| crystal | symmetry | method | remark | magnetization M [μ_B/atom] |
|---|---|---|---|---|
| CuHgSCl | Pmc21 | r2SCAN+D4 | - | 0.00 |
| HfZrO2Se2 | R3m, No. 160 | r2SCAN meta-GGA | - | 0.00 |
| LuMg2Ni | Cmcm, No. 63 | r2SCAN meta-GGA | - | 0.00 |
| In2Ge3O2 | P-42_1m, No. 113 | r2SCAN meta-GGA | - | 0.00 |
| LiICl4 | P4/n, No. 85 | r2SCAN+D4 | - | 0.00 |
| Li6CuCo2O6F3 | P-31m, No. 162 | r2SCAN+U | the magnetic order is undecided | 0.11 |
| BSeBr | Cc, No. 9 | r2SCAN+rVV10 | - | 0.00 |
| As2O3Te2Cl8 | P-3, No. 147 | r2SCAN+rVV10 | - | 0.00 |